Simulation summary

Q: What does HSE06@PBE give for orthorhombic HgCdS₂ (Pmn2₁)?
A: The theoretical band gap is 1.22 eV.

Q: What does DFT-PBE give for a (100)-oriented film of TiSi (about 10 Å thick, with aluminum in place of the outermost silicon)?
A: The work function is 3.36 eV.

Task: estimate the DFT-PBEsol result for the monoclinic Ni₂BaAs₂ (001) surface (C2/m) (d_slab = 7.8 Å).
Answer: electronic density of states near the Fermi level (within about 0.2 eV) 0.561 states/eV per atom

Task: estimate the DFT-PBE result for the orthorhombic MoNb (100) surface (Cmmm) (d_slab = 9.7 Å).
Answer: electronic density of states near the Fermi level (within about 0.2 eV) 1.322 states/eV per atom

Q: What does HSE03 give for V_{Hf}⁰ in rhombohedral ZrHf₂Se₆ (R-3) (periodic cell with 36 atoms) (remark: doubtful: the step to a band edge, which was taken from another method's bands, may not hold here)?
A: The theoretical largest spacing between adjacent energy levels near the Fermi level is 0.700 eV and the theoretical highest occupied to lowest unoccupied eigenvalue gap is 0.000 eV.

Q: What does DFT-PBE give for Mg_{Si} (next to 4 Si) in hexagonal SiGe (P-6m2) (substitution level 1/16)?
A: The a-axis lattice constant is 3.962 angstrom, the lattice constant c is 13.21 angstrom, the average bond length at the dopant site (4 nearest neighbors) is 2.585 angstrom and the volume change per atom is 1.711 %.

Task: estimate the PET-OMat-S+D3(BJ) (machine-learned potential) result for P_{S} (site 2 of 2) in hexagonal WSeS (P-6m2) (substitution level 1/12).
Answer: substitution energy 1.50 eV

Task: estimate the RPBE result for the (110) surface of wakefieldite (VYO₄) (d_slab = 10.1 Å) (remark: doubtful: it includes the strain energy of another functional's geometry).
Answer: surface energy γ 0.50 J/m2

Task: estimate the DFT-PBEsol result for Fe3Ru (Pm-3m) (remark: doubtful).
Answer: electronic density of states near the Fermi level (within about 0.4 eV) 1.508 states/eV per atom, shear modulus (VRH average) 179.3 GPa, Hill Young's modulus EH 453.7 GPa, frequency of the highest optical mode at Γ in the computed cell 196.4 1/cm, mixing energy relative to Ru and Fe in the Fm-3m structure 31.60 meV per atom and polycrystalline Poisson's ratio ν (Hill average) 0.265

Q: What does DFT-PBEsol give for orthorhombic SnCu₆Ge (Pmm2)?
A: The a-axis lattice constant is 4.197 angstrom, the b is 5.433 angstrom and the lattice constant c is 4.575 angstrom.

Task: estimate the TPSS result for a 2D sheet of rhombohedral CrBr₃ (2L).
Answer: electron affinity 4.68 eV

Task: estimate the DFT-PBEsol result for monoclinic Ga₃B₃As₂N₄ (Cm).
Answer: mean high-frequency relative permittivity 9.229 and mean long-wavelength refractive index 3.038